Relaxed structures from a DFT study of C on Si's site near the interface of SiO2 on 4H-SiC(1-100)

They can include metastable forms and reference structures, such as a clean host or a free molecule. Learned potentials proposed many of the starting structures, and made any amorphous part.

A periodic cell (C81H4O69Si111, charge +4), relaxed in r2SCAN:
265
Lattice="12.3112 0 0 0 10.0772 0 -0.1149 0.7693 25.09" pbc="T T T"
Si 7.634 5.109 0.143
C 7.862 7.021 0.106
C 4.648 7.186 0.139
Si 4.54 5.267 0.15
C 1.494 7.183 0.231
H 3.053 10.037 0.163
Si 10.749 5.086 0.315
Si 1.494 5.29 0.294
C 10.731 6.988 0.3
C 6.091 4.578 1.042
Si -0.005 2.651 1.148
Si 6.107 2.687 1.129
Si 3.038 2.786 1.104
C 9.163 4.53 1.124
Si 3.068 7.773 1.138
Si 6.146 7.8 1.104
Si 9.192 2.682 1.224
C 0.001 4.544 1.164
C 3.05 4.682 1.176
Si -0.005 7.793 1.199
Si 9.218 7.822 1.244
C 3.06 9.637 1.187
C 6.192 9.659 1.151
C 9.21 9.669 1.17
C 12.242 9.65 1.181
Si 1.513 0.206 2.04
Si 4.599 0.215 2.024
C 1.541 2.097 2.024
C 4.564 2.107 1.999
Si 7.672 0.205 2.1
Si 10.743 0.205 2.104
C 7.643 2.089 2.069
C 10.757 2.09 2.071
Si 6.12 5.217 2.869
Si 9.187 5.21 2.908
Si 12.287 5.206 2.94
Si 3.055 5.255 2.939
C 3.065 7.145 2.914
C 6.166 7.121 2.857
C 9.214 7.112 2.932
C 12.283 7.108 2.932
Si 1.521 2.716 3.813
Si 4.58 2.717 3.796
Si 7.661 2.713 3.832
Si 10.749 2.713 3.837
C 1.518 4.606 3.834
C 4.596 4.609 3.8
C 7.654 4.603 3.798
C 10.734 4.601 3.813
Si 1.523 7.76 3.828
Si 4.603 7.766 3.798
Si 7.665 7.753 3.834
C 1.509 9.644 3.815
C 4.608 9.65 3.802
C 7.681 9.632 3.848
Si 10.76 7.75 3.853
C 10.744 9.631 3.853
Si -0.022 0.198 4.729
Si 3.055 0.197 4.703
Si 6.13 0.2 4.719
Si 9.212 0.196 4.747
C -0.021 2.092 4.712
C 3.052 2.091 4.699
C 6.121 2.09 4.694
C 9.209 2.089 4.721
Si 1.509 5.235 5.614
Si 4.596 5.235 5.583
Si 7.665 5.233 5.588
Si 10.739 5.233 5.599
C 1.515 7.13 5.603
C 4.605 7.133 5.574
C 7.675 7.126 5.593
C 10.748 7.124 5.611
Si 3.047 2.717 6.474
Si 6.132 2.715 6.465
Si 9.212 2.716 6.499
Si 12.279 2.718 6.489
C 3.058 4.607 6.493
C 6.127 4.602 6.467
C 9.208 4.604 6.485
C 12.272 4.606 6.498
Si -0.026 7.753 6.505
Si 3.062 7.753 6.484
Si 6.137 7.757 6.481
Si 9.211 7.755 6.5
C -0.026 9.64 6.5
C 3.053 9.641 6.481
C 6.137 9.642 6.488
C 9.217 9.641 6.511
C 4.593 2.088 7.331
C 1.5 2.09 7.367
C 7.668 2.09 7.364
C 10.754 2.097 7.405
Si 1.51 10.274 7.377
Si 4.593 10.271 7.363
Si 7.675 10.275 7.387
Si 10.753 10.277 7.404
Si 6.132 5.236 8.238
C 6.148 7.128 8.249
Si 3.06 5.235 8.28
Si 9.207 5.238 8.268
Si 12.261 5.236 8.282
C -0.034 7.129 8.29
C 3.065 7.129 8.273
C 9.212 7.13 8.271
Si 1.484 2.714 9.133
Si 4.608 2.717 9.077
Si 7.668 2.718 9.134
C 7.659 4.605 9.112
Si 4.626 7.747 9.143
C 4.595 9.63 9.137
Si 10.743 2.723 9.192
C 1.493 4.599 9.15
C 4.615 4.606 9.172
C 10.727 4.612 9.216
Si 1.516 7.754 9.151
Si 7.678 7.758 9.16
Si 10.73 7.758 9.179
C 1.504 9.642 9.161
C 7.682 9.643 9.162
C 10.759 9.647 9.185
C 3.055 2.059 9.919
C 6.111 2.08 9.975
C 9.197 2.088 10.044
Si 3.055 10.239 10.012
Si 6.131 10.272 10.016
C -0.016 2.106 10.129
Si -0.02 10.277 10.081
Si 9.219 10.282 10.066
Si 7.652 5.244 10.863
Si 1.486 5.251 10.906
C 1.521 7.137 10.941
C 4.676 7.132 10.938
C 7.684 7.141 10.944
Si 4.68 5.245 10.976
Si 10.699 5.263 11.017
C 10.704 7.152 10.986
Si 3.13 2.763 11.569
Si 6.089 2.691 11.723
C 3.052 4.645 11.744
Si 9.194 2.687 11.82
C 9.12 4.565 11.809
Si -0.051 7.734 11.802
Si 3.125 7.691 11.774
C 3.075 9.583 11.81
C 6.132 9.685 11.791
Si 12.203 2.776 11.913
C 6.21 4.561 11.881
C -0.04 4.667 11.926
Si 6.188 7.81 11.852
Si 9.175 7.821 11.883
C -0.033 9.62 11.879
C 9.226 9.698 11.86
C 4.515 2.101 12.609
C 7.596 2.117 12.667
C 1.636 2.497 12.698
Si 4.593 10.273 12.697
Si 7.649 10.325 12.708
C 10.719 2.075 12.76
Si 1.542 9.868 12.778
Si 10.763 10.274 12.827
O 8.697 4.941 13.181
O 3.28 6.984 13.274
O 12.225 7.107 13.32
Si 2.993 5.391 13.457
O 6.401 7.476 13.474
O 8.998 7.549 13.508
Si 7.153 4.459 13.567
Si 0.068 5.51 13.628
H 10.658 2.475 13.782
O 2.036 2.676 13.902
O 7.286 2.838 13.911
Si 3.827 2.819 14.122
H 4.616 9.839 14.105
O 1.565 5.263 14.192
O 7.625 9.698 14.214
O 3.999 4.431 14.322
Si 7.683 8.065 14.348
O 1.631 10.095 14.287
O 10.891 9.767 14.385
O 11.36 5.03 14.771
O 6.634 5.1 14.928
O 4.022 2.057 15.487
O 7.708 7.755 15.93
Si 11.248 9.389 15.909
O 2.443 7.744 15.971
O 0.367 8.445 15.984
Si 11.2 4.592 16.324
O 4.887 6.39 16.341
C 1.595 8.677 16.281
O 10.991 2.983 16.388
Si 5.98 5.148 16.405
O 10.065 8.559 16.591
O 11.578 0.529 16.868
Si 4.011 2.852 16.911
O 5.34 3.749 16.929
O 9.878 5.284 16.913
Si 3.882 7.496 16.885
O 2.826 3.94 17.046
O 4.437 9.034 17.008
O 1.935 9.722 16.962
O 0.265 4.908 17.17
Si 8.586 8.28 17.229
O 7.175 5.353 17.43
Si 11.688 1.995 17.465
O 0.924 2.409 17.682
Si 1.415 3.952 17.835
Si 3.424 10.076 17.771
O 3.843 1.544 17.878
O 7.835 9.573 17.916
Si 8.676 5.468 17.989
O 3.242 7.062 18.294
O 8.742 7.076 18.334
O 11.028 2.145 18.92
O 8.832 4.291 19.106
O 3.158 9.537 19.258
O 1.727 4.358 19.361
Si 8.05 10.153 19.451
O 9.629 9.757 19.577
O 7.886 1.722 19.738
Si 3.335 7.96 19.652
O 4.833 7.749 20.177
Si 8.537 3.18 20.28
O 11.737 8.138 20.318
O 7.055 9.261 20.434
Si 11.272 2.146 20.526
O 2.107 7.537 20.574
Si 10.714 9.357 20.692
Si 1.173 4.327 20.881
O 0.181 3.063 21.033
O 11.555 10.701 21.025
O 9.879 2.746 21.085
O 0.349 5.715 21.117
Si 0.598 7.311 21.108
Si 6.15 8.042 21.06
O 6.959 6.643 21.231
O 7.757 4.111 21.406
O 2.433 4.138 21.921
O 9.717 8.934 21.902
Si 7.793 5.568 22.118
O 9.25 6.351 22.324
O 5.563 8.344 22.539
O 0.558 7.913 22.606
Si 9.389 7.824 22.964
O 2.958 8.919 23.099
Si 2.751 4.502 23.461
Si 1.423 8.798 23.628
Si 4.502 8.926 23.586
O 4.103 5.418 23.735
O 7.32 5.42 23.68
O 0.802 10.315 23.687
O 4.966 10.495 23.733
O 7.659 0.876 23.849
O 10.51 0.858 23.876
O 1.472 5.428 23.888
O 8.058 8.228 23.907
H 10.699 5.452 23.992
O 10.575 8.136 24.07
Si 6.18 1.12 24.532
Si 12.001 1.051 24.541
Si 9.084 1.212 24.57
O 2.866 3.264 24.553
O 5.979 2.726 24.741
O -0.089 2.667 24.757
O 9.087 2.827 24.806

A periodic cell (C81H4O69Si111, charge -1, net moment 1 μB), relaxed in r2SCAN:
265
Lattice="12.3112 0 0 0 10.0772 0 -0.1149 0.7693 25.09" pbc="T T T"
C 4.623 7.187 0.131
Si 7.625 5.164 0.174
Si 4.535 5.269 0.163
C 7.768 7.066 0.202
C 1.502 7.182 0.231
H 3.047 10.033 0.174
Si 10.752 5.137 0.344
Si 1.483 5.29 0.316
C 10.75 7.03 0.36
C 6.08 4.57 1.041
Si 6.102 2.689 1.143
Si 3.033 2.78 1.121
C 9.155 4.537 1.119
Si 3.072 7.761 1.123
Si 6.174 7.767 1.055
Si 12.299 2.649 1.167
Si 9.191 2.696 1.235
C 12.303 4.533 1.17
C 3.042 4.673 1.175
Si 9.224 7.753 1.197
Si 12.29 7.758 1.179
C 3.054 9.629 1.196
C 9.201 9.65 1.183
C 12.242 9.636 1.195
C 6.177 9.651 1.161
Si 1.509 0.191 2.047
Si 4.602 0.2 2.028
C 1.534 2.086 2.035
C 4.556 2.099 2.007
Si 7.673 0.186 2.099
Si 10.732 0.182 2.105
C 7.638 2.084 2.077
C 10.748 2.078 2.081
C 6.162 7.114 2.849
Si 3.056 5.249 2.944
Si 6.125 5.217 2.869
Si 9.185 5.21 2.911
Si 12.294 5.2 2.948
C -0.012 7.099 2.936
C 3.071 7.135 2.909
C 9.222 7.105 2.945
Si 1.52 2.706 3.829
Si 4.577 2.707 3.807
Si 7.657 2.705 3.844
Si 10.747 2.702 3.846
C 1.522 4.595 3.839
C 4.597 4.598 3.804
C 7.653 4.591 3.801
C 10.736 4.589 3.818
Si 1.529 7.743 3.821
Si 7.678 7.732 3.812
Si 10.763 7.729 3.837
Si 4.617 7.75 3.784
C 1.512 9.631 3.824
C 4.606 9.637 3.808
C 7.679 9.62 3.852
C 10.747 9.617 3.859
Si -0.02 0.181 4.731
Si 3.059 0.181 4.707
Si 6.133 0.184 4.718
Si 9.215 0.18 4.744
C 3.05 2.076 4.709
C 6.115 2.076 4.701
C 9.206 2.076 4.728
C 12.286 2.079 4.719
Si 1.518 5.216 5.62
Si 4.602 5.223 5.589
Si 7.671 5.216 5.591
Si 10.75 5.222 5.605
C 1.53 7.113 5.605
C 4.615 7.119 5.571
C 7.685 7.112 5.59
C 10.764 7.112 5.609
Si -0.025 2.705 6.494
Si 3.046 2.703 6.481
Si 6.132 2.702 6.47
Si 9.213 2.704 6.502
C -0.03 4.592 6.505
C 3.066 4.591 6.5
C 6.132 4.588 6.474
C 9.217 4.591 6.491
Si -0.012 7.738 6.504
Si 3.076 7.737 6.486
Si 6.15 7.741 6.478
Si 9.225 7.741 6.494
C -0.015 9.626 6.507
C 3.061 9.626 6.489
C 6.143 9.629 6.492
C 9.227 9.628 6.514
C 4.593 2.074 7.345
C 1.503 2.073 7.375
C 7.669 2.075 7.37
C 10.756 2.085 7.412
Si 1.521 10.255 7.389
Si 4.599 10.254 7.371
Si 7.684 10.259 7.382
Si 10.766 10.262 7.408
Si 6.135 5.221 8.243
Si -0.036 5.222 8.287
Si 3.074 5.219 8.285
Si 9.228 5.226 8.27
C -0.014 7.113 8.292
C 3.082 7.112 8.277
C 6.163 7.113 8.251
C 9.233 7.118 8.272
Si 1.498 2.69 9.143
Si 4.602 2.698 9.1
Si 7.674 2.704 9.136
C 7.671 4.593 9.115
C 4.611 9.611 9.148
Si 10.763 2.709 9.204
C 1.506 4.582 9.159
C 4.622 4.586 9.182
C 10.743 4.599 9.227
Si 1.535 7.736 9.163
Si 4.641 7.727 9.152
Si 7.696 7.746 9.154
Si 10.756 7.746 9.183
C 1.522 9.621 9.178
C 7.7 9.631 9.16
C 10.781 9.635 9.194
C 3.059 2.036 9.934
C 6.122 2.066 9.978
C 9.205 2.08 10.041
Si 3.072 10.218 10.044
Si 6.148 10.259 10.013
C -0.003 2.09 10.13
Si 0.005 10.264 10.111
Si 9.237 10.274 10.059
Si 1.501 5.226 10.924
Si 7.664 5.233 10.862
C 1.544 7.118 10.949
C 4.688 7.106 10.946
C 7.708 7.131 10.943
Si 4.662 5.208 10.995
Si 10.736 5.25 11.034
C 10.743 7.145 10.993
Si 3.044 2.681 11.627
Si 6.082 2.676 11.725
Si 9.222 2.687 11.814
C 3.043 4.573 11.761
C 9.134 4.565 11.806
Si 3.135 7.688 11.799
Si -0.007 7.754 11.825
Si 6.205 7.794 11.843
C 6.163 9.667 11.785
C 9.25 9.693 11.85
Si 0.002 2.741 11.944
C -0.022 4.638 11.939
C 6.221 4.551 11.884
Si 9.212 7.815 11.865
C 0.017 9.615 11.924
C 3.091 9.556 11.852
C 4.533 2.08 12.602
C 1.626 2.025 12.69
C 7.615 2.115 12.653
C 10.748 2.083 12.732
Si 4.622 10.267 12.682
Si 7.675 10.326 12.683
Si 1.591 10.19 12.785
Si 10.791 10.288 12.801
O 8.702 4.94 13.184
O 3.312 6.911 13.254
O 12.245 7.091 13.328
Si 2.996 5.326 13.458
O 6.446 7.478 13.475
O 9.043 7.554 13.5
Si 7.156 4.45 13.558
Si 0.097 5.494 13.618
H 10.683 2.467 13.759
O 7.311 2.832 13.91
O 2.146 2.546 13.969
Si 3.793 2.783 14.117
H 4.679 9.833 14.095
O 1.575 5.248 14.224
O 7.663 9.71 14.2
O 4.032 4.411 14.326
Si 7.73 8.081 14.327
O 1.762 9.743 14.361
O 10.895 9.85 14.387
O 11.37 5.049 14.773
O 6.664 5.106 14.929
O 4.226 2.126 15.503
O 2.635 8.031 15.611
C 1.762 9.121 15.607
O 7.784 7.796 15.918
O 0.484 8.629 15.886
Si 11.344 9.413 15.879
O 4.914 6.547 16.238
Si 11.2 4.629 16.32
O 10.981 3.025 16.403
Si 5.961 5.286 16.372
O 10.159 8.564 16.577
O 2.121 10.099 16.558
Si 3.853 7.686 16.674
O 11.544 0.575 16.872
Si 4.055 2.945 16.89
O 9.869 5.318 16.902
O 5.31 3.938 17.007
O 2.79 3.956 16.972
O 4.511 9.165 16.981
O 0.248 4.94 17.196
Si 8.67 8.334 17.202
O 7.166 5.498 17.404
Si 11.67 2.025 17.473
Si 3.406 10.225 17.591
O 0.895 2.452 17.733
Si 1.422 3.984 17.819
O 3.903 1.669 17.892
O 7.909 9.634 17.881
Si 8.665 5.54 17.967
O 3.179 7.189 18.071
O 8.796 7.14 18.329
O 10.982 2.173 18.92
O 8.786 4.346 19.077
O 3.022 9.634 19.057
O 1.781 4.386 19.344
Si 3.268 8.068 19.438
Si 8.041 10.198 19.436
O 9.61 9.812 19.616
O 7.873 1.778 19.735
O 4.765 7.863 20.02
Si 8.506 3.257 20.279
O 2.071 7.61 20.399
O 11.697 8.202 20.35
O 7.003 9.302 20.365
Si 11.243 2.2 20.521
Si 10.672 9.409 20.758
Si 1.188 4.372 20.854
O 0.168 3.124 20.982
O 0.374 5.768 21.05
Si 6.059 8.084 20.974
O 11.516 0.691 21.053
O 9.861 2.835 21.071
Si 0.613 7.372 21.052
O 6.858 6.676 21.173
O 7.731 4.198 21.392
O 2.417 4.159 21.924
O 9.663 9.006 21.944
Si 7.744 5.671 22.121
O 9.183 6.46 22.287
O 5.446 8.37 22.436
O 0.645 7.914 22.558
Si 9.349 7.902 23.053
O 2.94 8.987 23.109
Si 2.731 4.51 23.482
Si 1.415 8.8 23.649
Si 4.484 8.93 23.591
O 4.085 5.419 23.734
O 7.284 5.494 23.681
O 0.767 10.309 23.683
O 4.989 10.489 23.727
O 7.656 0.901 23.858
O 10.498 0.868 23.892
O 1.448 5.423 23.898
O 7.976 8.253 23.89
H 10.684 5.501 24.017
O 10.636 8.107 24.025
Si 11.986 1.038 24.574
Si 6.183 1.113 24.562
Si 9.077 1.203 24.611
O 2.853 3.261 24.555
O 5.966 2.722 24.75
O -0.091 2.657 24.77
O 9.085 2.825 24.821

A periodic cell (C81H4O69Si111), relaxed in r2SCAN:
265
Lattice="12.3112 0 0 0 10.0772 0 -0.1149 0.7693 25.09" pbc="T T T"
C 4.617 7.18 0.141
Si 7.621 5.155 0.177
Si 4.532 5.264 0.17
C 7.763 7.061 0.21
C 1.496 7.173 0.24
H 3.045 10.023 0.184
Si 1.482 5.282 0.317
Si 10.751 5.132 0.351
C 10.744 7.023 0.369
Si 6.102 2.681 1.148
Si 3.031 2.772 1.125
C 9.153 4.53 1.129
C 6.079 4.564 1.054
Si 3.066 7.752 1.128
Si 6.167 7.76 1.06
Si 12.3 2.641 1.17
Si 9.189 2.687 1.237
C 12.302 4.527 1.18
C 3.039 4.666 1.187
Si 9.219 7.746 1.204
Si 12.285 7.75 1.184
C 3.051 9.619 1.207
C 6.174 9.644 1.171
C 9.198 9.642 1.192
C 12.241 9.629 1.204
Si 4.599 0.192 2.034
C 1.534 2.077 2.04
C 4.556 2.091 2.013
Si 1.506 0.183 2.053
Si 7.67 0.178 2.103
Si 10.73 0.175 2.109
C 7.638 2.075 2.081
C 10.748 2.071 2.085
Si 6.116 5.205 2.881
Si 9.184 5.2 2.922
C 3.062 7.127 2.921
C 6.153 7.105 2.861
C 12.291 7.091 2.947
Si 3.052 5.238 2.953
Si 12.287 5.19 2.956
C 9.213 7.097 2.956
Si 1.52 2.695 3.828
Si 4.576 2.697 3.81
Si 7.657 2.693 3.843
Si 10.747 2.691 3.848
C 1.517 4.585 3.85
C 4.591 4.588 3.815
C 7.649 4.582 3.812
C 10.732 4.579 3.826
Si 1.521 7.735 3.831
Si 4.609 7.74 3.793
Si 7.669 7.723 3.822
Si 10.754 7.72 3.846
C 1.507 9.623 3.834
C 4.602 9.629 3.818
C 7.674 9.612 3.862
C 10.743 9.609 3.867
Si 3.054 0.171 4.715
Si 6.129 0.174 4.726
Si 12.288 0.171 4.738
C 3.05 2.068 4.715
C 6.117 2.068 4.707
C 9.206 2.067 4.733
C 12.288 2.07 4.725
Si 9.21 0.169 4.751
Si 1.511 5.212 5.628
Si 4.594 5.213 5.595
Si 7.664 5.213 5.599
Si 10.741 5.212 5.609
C 1.519 7.107 5.617
C 4.604 7.111 5.584
C 7.673 7.105 5.602
C 10.753 7.103 5.621
Si -0.029 2.692 6.502
Si 3.048 2.691 6.489
Si 6.128 2.69 6.478
Si 9.214 2.692 6.51
C 3.058 4.582 6.509
C 6.125 4.578 6.481
C 9.209 4.582 6.498
C 12.273 4.582 6.512
Si -0.022 7.728 6.516
Si 3.065 7.727 6.498
Si 6.139 7.731 6.489
Si 9.214 7.73 6.505
C -0.023 9.616 6.516
C 3.053 9.616 6.498
C 6.135 9.619 6.501
C 9.22 9.619 6.523
C 4.593 2.063 7.35
C 1.502 2.064 7.379
C 7.669 2.067 7.374
C 10.756 2.075 7.417
Si 1.514 10.246 7.399
Si 4.593 10.244 7.381
Si 7.677 10.25 7.393
Si 10.76 10.252 7.418
Si 3.06 5.206 8.299
Si 6.128 5.21 8.254
Si 9.213 5.214 8.283
Si 12.268 5.21 8.299
C -0.027 7.104 8.303
C 3.07 7.101 8.289
C 6.15 7.103 8.262
C 9.219 7.108 8.283
Si 4.598 2.687 9.106
Si 7.67 2.694 9.145
C 7.661 4.582 9.123
Si 1.493 2.68 9.151
Si 10.758 2.698 9.211
C 1.495 4.571 9.167
C 4.613 4.577 9.189
C 10.733 4.59 9.233
Si 1.523 7.725 9.178
Si 4.629 7.716 9.167
Si 7.684 7.734 9.169
Si 10.743 7.734 9.199
C 1.511 9.611 9.184
C 4.599 9.6 9.155
C 7.689 9.62 9.167
C 10.77 9.624 9.202
C 3.056 2.026 9.94
C 6.117 2.056 9.984
C 9.202 2.069 10.048
Si 6.137 10.248 10.023
C -0.007 2.079 10.136
Si 3.062 10.207 10.054
Si -0.006 10.252 10.122
Si 9.228 10.263 10.07
Si 1.489 5.215 10.936
Si 7.652 5.221 10.874
Si 4.651 5.201 11.007
Si 10.725 5.241 11.044
C 1.53 7.107 10.96
C 4.675 7.096 10.957
C 7.694 7.12 10.953
C 10.729 7.135 11.004
Si 3.035 2.669 11.64
Si 6.076 2.664 11.738
Si 9.214 2.675 11.825
C 3.033 4.562 11.766
C 9.123 4.552 11.812
Si -0.02 7.743 11.839
Si 3.122 7.678 11.811
C 6.151 9.657 11.792
C 6.209 4.538 11.89
C -0.034 4.627 11.946
Si 6.192 7.783 11.858
Si 9.197 7.805 11.879
C 3.077 9.546 11.858
C 0.004 9.604 11.931
C 9.237 9.683 11.859
Si -0.005 2.731 11.957
C 4.526 2.069 12.609
C 1.618 2.014 12.699
C 7.609 2.105 12.662
C 10.74 2.072 12.74
Si 4.608 10.256 12.693
Si 7.663 10.315 12.697
Si 1.58 10.178 12.801
Si 10.78 10.278 12.817
O 8.69 4.931 13.186
O 3.301 6.9 13.262
O 12.23 7.078 13.338
Si 2.986 5.314 13.469
O 6.431 7.468 13.485
O 9.026 7.544 13.509
Si 7.146 4.44 13.572
Si 0.083 5.481 13.633
H 10.676 2.458 13.767
O 7.304 2.821 13.916
O 2.14 2.535 13.975
Si 3.788 2.771 14.13
H 4.66 9.815 14.101
O 1.564 5.235 14.226
O 7.645 9.698 14.209
O 4.027 4.399 14.328
Si 7.714 8.068 14.344
O 1.753 9.72 14.364
O 10.885 9.835 14.395
O 11.355 5.03 14.78
O 6.656 5.097 14.939
O 4.223 2.113 15.511
O 2.623 8.012 15.624
C 1.752 9.102 15.622
O 7.77 7.785 15.931
O 0.473 8.614 15.893
Si 11.333 9.398 15.892
O 4.904 6.531 16.244
Si 11.19 4.614 16.332
O 10.97 3.01 16.412
Si 5.953 5.274 16.387
O 10.145 8.548 16.581
O 2.112 10.084 16.562
Si 3.845 7.669 16.688
O 11.532 0.561 16.882
Si 4.049 2.93 16.902
O 9.859 5.306 16.911
O 2.784 3.941 16.976
O 5.305 3.922 17.013
O 4.501 9.149 16.988
O 0.242 4.927 17.198
Si 8.659 8.322 17.216
O 7.159 5.486 17.414
Si 11.662 2.012 17.483
Si 3.396 10.209 17.6
O 0.888 2.437 17.735
Si 1.415 3.97 17.823
O 3.894 1.652 17.899
O 7.9 9.623 17.891
Si 8.658 5.528 17.98
O 3.175 7.172 18.085
O 8.788 7.128 18.341
O 10.978 2.163 18.931
O 8.781 4.336 19.091
O 3.011 9.618 19.064
O 1.773 4.373 19.348
Si 8.036 10.189 19.446
Si 3.262 8.055 19.451
O 9.605 9.8 19.624
O 7.869 1.767 19.748
O 4.759 7.855 20.036
Si 8.504 3.244 20.29
O 2.067 7.597 20.416
O 11.69 8.188 20.362
O 7 9.292 20.378
Si 11.24 2.189 20.532
Si 10.667 9.398 20.764
Si 1.183 4.359 20.859
O 0.166 3.11 20.997
Si 6.057 8.075 20.983
O 11.512 0.679 21.066
O 9.858 2.823 21.084
O 0.369 5.753 21.063
Si 0.606 7.357 21.06
O 6.857 6.667 21.188
O 7.73 4.186 21.408
O 2.416 4.149 21.93
O 9.658 8.999 21.955
Si 7.743 5.659 22.128
O 9.181 6.448 22.308
O 5.449 8.36 22.451
O 0.636 7.899 22.569
Si 9.345 7.895 23.06
O 2.935 8.973 23.119
Si 2.732 4.498 23.482
Si 4.479 8.921 23.594
O 4.086 5.406 23.748
O 7.283 5.482 23.694
Si 1.41 8.789 23.651
O 0.768 10.3 23.694
O 4.98 10.481 23.741
O 7.652 0.891 23.869
O 10.497 0.858 23.903
O 1.45 5.411 23.907
O 7.974 8.245 23.906
H 10.686 5.485 24.028
O 10.63 8.102 24.037
Si 11.985 1.03 24.577
Si 6.178 1.106 24.566
Si 9.074 1.195 24.614
O 2.853 3.253 24.564
O -0.092 2.649 24.778
O 5.963 2.715 24.758
O 9.084 2.817 24.825
